According to PBEsol, ordered Mg0.5Zn0.5O [No. 166] (under biaxial strain of +1.2% in the (0001) plane) has a strain normal to the (0001) plane of -0.744 %.